Q: What does rev-vdW-DF2 give for InS6Ti3(11-20) (space group R-3, no. 148) (t_film = 5.8 Å)?
A: The density of states within about 0.2 eV of the Fermi energy is 0.617 states/eV per atom.